DFT results

crystal  symmetry  functional  K0 [GPa]  observed
BeNi₃Fe₅Ti₃Sc₁₂  R3m  r²SCAN  86  -
Fe₃O₄ (iron(II,III) oxide)  Cc  r2SCAN+U  172  Fe3O4 (magnetite (spinel), Fd-3m): bulk modulus = 183 GPa (298 K, K' fixed at 4.0)
NbTa₂Zr₆C₂N₇  R3m  r²SCAN  284  -
Mg10Mn2V3O15  Cm  r2SCAN+U  169  -
zinc aluminate spinel  Fd3̄m  r²SCAN  213  bulk modulus = 209 GPa (gahnite, single crystal, adiabatic, natural crystal, ultrasonic)
Co-Rh compound Co₄Rh  I4/m  r²SCAN  210  -
Heusler SnZrCo₂  -  GGA-PBEsol  175  -
K2RuO2  P-42m  r²SCAN  23  -
PtSO4  Im-3m  r²SCAN  41  -
WFeSi  Ama2  r²SCAN  276  -
TaNiB  P-62m  r²SCAN  287  -
pyrochlore manganese pyroantimonate  -  r2SCAN+U  174  -
HgMgSi₂P₄  I4̄  r²SCAN  82  -
Cu₃Ge₂Os₂O₁₂  Pn3̄  r2SCAN+U  242  -
Mn2RhPt  Pmmm  r²SCAN  168  -
AgBI4  Cmcm  r²SCAN  17  -